TASK gives Ba3Ti3O6(BO3)2 (space group P-62m) a calculated band gap Eg of 3.02 eV.
HSEsol predicts that BaNdGaO4 (space group P212121) (remark: 4f levels left out) has a calculated band gap Eg of 5.48 eV.
r2SCAN gives SmCu2Ga2 (space group #139) (remark: 4f levels left out) a calculated band gap Eg of 0.00 eV.
HSE06 predicts that green phase BaGd2CuO5 has a calculated band gap Eg of 3.63 eV.
HSE06 predicts that SnO2 (space group P3221) has a calculated band gap Eg of 3.47 eV. In the lab, SnO2 (P42/mnm) shows a band gap of 3.6 eV (bulk).
r2SCAN predicts that Nd5AsS4 (space group #139) (remark: 4f levels left out) has a calculated band gap Eg of 0.00 eV.
r2SCAN+D4 gives AuGeTe (space group Pbcn) a calculated band gap Eg of 0.22 eV.
HSE06 predicts that Bi7MoSi8O28 (space group #1) has a calculated band gap Eg of 3.08 eV.